Computed values

At the r2SCAN on r2SCAN+rVV10 geometries level, a surface Mo atom (bonded to H and 10 Mo, and to Si of the adsorbate; level with the adsorbate-free surface's top heavy atom; one of 3 alike) beside intact adsorbed SiH4 on clean (110) surface of molybdenum (coverage 0.89 per nm²) (remark: partly dissociated, with a bond stretched by over 18%; at best metastable, as a reacted form is lower) shows a Bader charge on Mo in the ground state of 0.14 e and a Bader charge of Mo with the core hole (hole charge included) of -0.35 e.
According to r2SCAN on r2SCAN+rVV10 geometries, a Mo atom (in Cl2MoO; bonded to O and 2 Cl, and to Si of the surface) of reacted MoOCl4 (split into Cl2MoO (on Si) and 2 × Cl (on Si)) on clean Si(100)-p(2×2) with buckled dimers (coverage 0.85 per nm²) (remark: other products may be lower; less sure, as electrons probably drifted into a level that the hole pulls down) has a Bader charge of Mo with the core hole (hole charge included) of 0.88 e and a Bader electrons gained by the adsorbate upon core-hole creation (overestimates the charge transfer) of 0.89.